Calculated properties

At the r2SCAN+rVV10 level, a surface Ti atom (bonded to 8 Si, and to F of the adsorbate; 0.1 Å above the adsorbate-free surface's top heavy atom; one of 2 alike) beside intact adsorbed TiF4 on clean C54-TiSi2(001) (adsorbed at an areal density of 0.64/nm²) (remark: the thin slab distorts; the surface is metastable, as it has a lower form) shows a smallest bond length d(Ti–Si) of 2.62 Å, a longest Ti-Si bond distance of 2.97 Å and a Ti–F(ads) bond length of 1.96 Å.